Computed values

MgLi2 (Fd-3m)
functional: DFT-PBEsol
volumetric mass density: 1.080 g/cm³
mean nearest-neighbour distance: 2.906 Å
unit-cell edge length a: 7.773 Å
⟨dNN⟩ (Li site, 6-fold coordination): 2.748 Å

InBiOTe (P4/nmm, #129)
functional: DFT-PBEsol
volumetric mass density: 8.276 g/cm³
mean nearest-neighbour distance: 2.732 Å
unit-cell edge length a: 4.053 Å
unit cell dimension c: 11.42 Å
⟨dNN⟩ (In site, 8-fold coordination): 3.109 Å

rubidium hexachlorostannate (P4/mnc, #128)
functional: DFT-PBE
volumetric mass density: 2.939 g/cm³
mean nearest-neighbour distance: 2.721 Å
unit-cell edge length a: 7.364 Å
unit cell dimension c: 10.47 Å
⟨dNN⟩ (Rb site, 8-fold coordination): 3.638 Å

Mo3CrN4 (P2/m, #10)
functional: DFT-PBE
volumetric mass density: 8.526 g/cm³
mean nearest-neighbour distance: 2.118 Å
unit-cell edge length a: 4.899 Å
b lattice parameter: 2.830 Å
unit cell dimension c: 5.561 Å
conventional-cell β: 90.03 °

rock salt indium(III) nitride (Fm-3m, #225), initial space group Cmcm
functional: DFT-PBE
volumetric mass density: 8.245 g/cm³
mean nearest-neighbour distance: 2.350 Å
unit-cell edge length a: 4.699 Å
shortest In–X distance (X any atom): 2.350 Å
experimental value: InN (P63mc): density = 6.88 g/cm³

SbGaAs2 (P3m1, #156)
functional: PBE+D3(BJ)
volumetric mass density: 5.097 g/cm³
mean nearest-neighbour distance: 2.538 Å
unit-cell edge length a: 3.967 Å
unit cell dimension c: 8.159 Å
As-site bond distance averaged over the first neighbor shell: 2.573 Å

stannic oxide (Pbca, #61)
functional: DFT-PBEsol
volumetric mass density: 6.549 g/cm³
mean nearest-neighbour distance: 2.053 Å
unit-cell edge length a: 5.499 Å
b lattice parameter: 9.655 Å
unit cell dimension c: 5.758 Å
⟨dNN⟩ (Sn site, 6-fold coordination): 2.071 Å
experimental value: SnO2 (tetragonal, P42/mnm): density = 6.85 g/cm³ (298 K)

γ-TiCu
functional: DFT-PBEsol
volumetric mass density: 6.691 g/cm³
mean nearest-neighbour distance: 2.565 Å
unit-cell edge length a: 3.077 Å
unit cell dimension c: 5.842 Å
shortest Cu–X distance (X any atom): 2.524 Å
experimental value: a = 3.118, c = 5.921 Å (θ-CuTi); TiCu (amorphous): density = 6.25 g/cm³

In3B3N5As (P3m1, #156)
functional: rev-vdW-DF2
volumetric mass density: 6.214 g/cm³
mean nearest-neighbour distance: 1.829 Å
unit-cell edge length a: 2.935 Å
unit cell dimension c: 18.70 Å
In-site bond distance averaged over the first neighbor shell: 2.092 Å

Ti3Nb2Al11 (P4mm)
functional: DFT-PBEsol
volumetric mass density: 4.158 g/cm³
mean nearest-neighbour distance: 2.746 Å
unit-cell edge length a: 3.883 Å
unit cell dimension c: 16.59 Å
⟨dNN⟩ (Nb site, 12-fold coordination): 2.820 Å

Nb6NiZn (Pm-3, #200)
functional: DFT-PBEsol
volumetric mass density: 8.736 g/cm³
mean nearest-neighbour distance: 2.562 Å
unit-cell edge length a: 5.060 Å
⟨dNN⟩ (Nb site, 14-fold coordination): 2.940 Å

ordered SrZr0.5Ti0.5O3 (Amm2, #38)
functional: DFT-PBE
volumetric mass density: 5.098 g/cm³
mean nearest-neighbour distance: 2.134 Å
unit-cell edge length a: 4.069 Å
b lattice parameter: 8.083 Å
unit cell dimension c: 8.127 Å
shortest Ti–X distance (X any atom): 1.897 Å